Crystal; Space group; Case; Functional; Remark; Result
orthorhombic ZrFe4Si2; Pnnm; (110) face, outermost layer Fe, subsurface Fe and FeSi and, on the other side, outermost layer Si, subsurface 2 Zr; r2SCAN; -; "averaged surface energy E_surf 2.10 J m-2; half the trace of the mean surface stress tensor (tensile positive) 1.7 N/m"
chalcopyrite CuGaSe2; -; -; r²SCAN with HSE06 band edges; -; "p-type pinning level above the valence band edge -0.33 eV; n-type doping limit (E_CBM − EF) 0.43 eV"
rhombohedral Ba2Ta15O32; R-3; -; r2SCAN; -; density of states at the Fermi energy including spin-orbit interaction 0.21 per eV per atom
zinc-blende GaAs; -; F_i center, Δμ at the growth limit of lowest defect ΔHf; r²SCAN with HSE06 band edges; further charges may be stable; "E_form at the VBM (q = +1) 1.90 eV; E_form at the VBM (q = -1) 2.01 eV"
tetragonal Zn2SeS; P-4m2; Al_Zn center, Δμ at the growth limit of lowest defect ΔHf; r²SCAN with HSE06 band edges; -; defect formation energy at mid-gap -0.20 eV
monoclinic LiCuCO3; P21/c; Zn_Cu center; r²SCAN with HSE06 band edges; -; 300 K emission peak width (FWHM) for capture of a CBM electron by the +1 charge state 0.65 eV
rhombohedral Li2TaNbO6; R3; W_Nb center; HSE06; further charges may be stable; "donor level (+1/0) above Ev 4.08 eV; donor level (+1/0) below Ec 1.07 eV"
rhombohedral Gd7RuI12; R-3; V_Ru^{0} center, Ru-rich conditions; r²SCAN+rVV10; -; "formation energy before geometry optimization 1.83 eV; change in net magnetisation 3.9 μB"